{"compound": "bare TiN(100) versus amorphous Si3N4 with 4.3 NH2 and 4.3 NH per nm²", "system": "initial uptake of tricarbonyl(trimethylenemethane)ruthenium after the inhibitor N,N-dimethylaniline (100 Pa; a layer with a one-molecule gap in each cell wherever it stays), precursor at 10 Pa", "method": "transition-state theory on rev-vdW-DF2//r²SCAN+rVV10 (no better than guessing on published processes)", "remark": "this method missed its lab check on sticking probabilities; first steps on ideal surfaces, not a film's selectivity; one patch of a glass that a learned potential made; the limits are for a further step that takes 1 s or no time; the slab has a lower form; this approach missed its lab check on selectivity", "lower bound on log10 of the TiN(100):Si3N4 uptake-rate ratio at 150 °C": 3.8, "lower bound on log10 of the TiN(100):Si3N4 uptake-rate ratio at 250 °C": 0.6, "lower bound on log10 of the TiN(100):Si3N4 uptake-rate ratio at 350 °C": -1.6, "upper limit of the base-10 logarithm of the uptake rate on TiN(100) relative to Si3N4 at 150 °C": 13.7, "upper limit of the base-10 logarithm of the uptake rate on TiN(100) relative to Si3N4 at 250 °C": 12.0, "upper limit of the base-10 logarithm of the uptake rate on TiN(100) relative to Si3N4 at 350 °C": 9.7}